Calculated properties

Calculations on C<sub>18</sub>H<sub>14</sub>O<sub>2</sub>N<sub>4</sub> (space group C2/c, #15) with r2SCAN+D4 yield a formation energy of -0.09 eV per atom.
Calculations on Ag<sub>6</sub>MnF<sub>12</sub> (space group R-3, #148) with r²SCAN yield a density of 5.59 g/cm³, an energy above competing phases of 7 meV/atom, a cohesive energy of 3.26 eV/atom and a states at Fermi level of 0.40 per eV per atom.
Calculations on Na2CdCl4 (space group Pbam) with G₀W₀@r2SCAN yield a least direct gap by G0W0 from r2SCAN of 6.57 eV and an excess of the least direct gap over the band gap by G0W0 from r2SCAN of 0.05 eV.
Calculations on Rh<sub>4</sub>SiAs<sub>3</sub>(1 0 -1) surface (space group Pm, #6) with r²SCAN yield a surface energy of 1.25 J/m².
Calculations on MnSe<sub>2</sub>O<sub>5</sub> (space group C2/c, #15) with r2SCAN+U yield a largest atomic moment of 4.26 μB, a magnetisation of 0.00 T and a lead of parallel spins over the best other order of -3 meV per magnetic atom.
With r2SCAN+rVV10, we obtain for anti-Ruddlesden–Popper Ca<sub>4</sub>As<sub>2</sub>O (space group I4/mmm, #139) a density of 3.46 g/cm³, an energy above competing phases of -54 meV/atom and a cohesive energy of 4.53 eV/atom.
With r2SCAN, harmonic, we obtain for Sc<sub>2</sub>Pt<sub>6</sub>B (space group R-3m, #166) a lowest optical phonon at Γ (negative if imaginary) by r2SCAN of 68 cm⁻¹, a highest phonon at Γ without the LO shift by r2SCAN of 645 cm⁻¹, a lowest phonon among the waves that double the cell (negative if imaginary) by r2SCAN of 25 cm⁻¹, a most imaginary phonon (negative, or 0 if there is none) by r2SCAN of 0 cm⁻¹, a top of the phonon spectrum by r2SCAN of 667 cm⁻¹ and a mean phonon frequency by r2SCAN of 175 cm⁻¹.
With r²SCAN, we obtain for YPaO4 (space group I41/amd) a volume of 12.9 Å³ per atom.
With r²SCAN, we obtain for Ti<sub>2</sub>Si (space group I4/mcm, #140) a magnetic moment of 0.00 μB per atom.
Calculations on Co<sub>5</sub>Al<sub>4</sub>Ge (space group P4/mmm, #123) with r²SCAN yield a formation energy of -0.41 eV per atom.
With GGA-PBEsol, we obtain for Ti<sub>2</sub>CuIn (space group I4/mmm, #139) a formation energy of -0.15 eV per atom.
With r²SCAN, we obtain for Y<sub>2</sub>Co<sub>2</sub>SiC (space group Immm, #71) a magnetic moment of 0.00 μB per atom.